| formula | case | method | result |
|---|---|---|---|
| transition state in the aqueous cleavage of the Si-H bond of Si(OH)-H on an edge of a ten-atom cage cut from silicon and capped with H, as on a (100) face (a cluster model of silicon) by HF2⁻ with NH4⁺ | 3 further explicit waters, etchant at 1 mol/L, its parts already together, direct path with no adduct; at this point: Si-F forms, Si-H breaks and 2 H transfers | ωB97M-V/SMD//B3LYP-D4 | Wiberg bond order between the central Si and the leaving H 0.36; intrinsic atomic orbital partial charge on the central silicon atom 1.01 e; IAO partial charge of the leaving hydrogen atom -0.32 e; forming-bond Si–F Wiberg index 0.53 |
| the first transition state in the aqueous cleavage of the Si-H bond of Si(OH)-H on an edge of a ten-atom cage cut from silicon and capped with H, as on a (100) face (a cluster model of silicon) by NH2O⁻ | 3 further explicit waters, etchant at 1 mol/L, associative path; at this point: Si-O forms and H transfer | ωB97M-V/SMD//B3LYP-D4 | Wiberg bond order between the central Si and the leaving H 0.89; intrinsic atomic orbital partial charge on the central silicon atom 0.78 e; IAO partial charge of the leaving hydrogen atom -0.16 e; forming-bond Si–O Wiberg index 0.15 |
| second transition state in the aqueous oxidation of the Si-H bond of Si(SiH3)2F-H (a cluster model of silicon) by H2O2 with F⁻ | 3 further explicit waters, etchant at 1 mol/L, its parts already together, multistep oxidation; at this point: H-O forms, Si-H breaks, O-O breaks and H transfer | ωB97M-V/SMD//B3LYP-D4 | Wiberg bond order between the central Si and the leaving H 0.56; intrinsic atomic orbital partial charge on the central silicon atom 0.90 e; IAO partial charge of the leaving hydrogen atom -0.18 e |
| first transition state in the aqueous cleavage of the Si-H bond of SiH3-H by OH⁻ with N(CH3)4⁺ | 3 further explicit waters, etchant at 1 mol/L, its parts already together, associative path; at this point: Si-O forms | ωB97M-V/SMD//B3LYP-D4 | Wiberg bond order between the central Si and the leaving H 0.95; intrinsic atomic orbital partial charge on the central silicon atom 0.59 e; IAO partial charge of the leaving hydrogen atom -0.16 e; forming-bond Si–O Wiberg index 0.13 |